Computed values

wolframite-type InVO₄ (space group No. 13), +3% biaxial strain in the (001) plane / BEEF-vdW / strain energy 12.82 meV atom⁻¹ / direction-averaged in-plane stress σip (positive for tension) 5.741 GPa
Ca2LaTaO6 (space group R-3) / SevenNet-l3i5+D3(BJ) (machine-learned potential) / volume 14.5 Å³/atom
SrPbCdO₂Br₂ (space group No. 8) / DFT-r2SCAN / heat of formation -1.84 eV per atom
LiGaCl₄ (space group No. 82) / HSEsol / calculated Eg (direct) 6.400 eV